GaAu2Mn [Fm-3m, #225], (110) surface plane, 4.5 Å thin film
functional: optPBE-vdW
density of states within about 0.2 eV of the Fermi level: 0.516 states/eV per atom
largest spin moment on one atom: 4.044 μB

LaPSe [Pnma, #62], (110) surface plane, 10.3 Å thin film
functional: DFT (PBEsol)
calculated smallest direct gap: 0.432 eV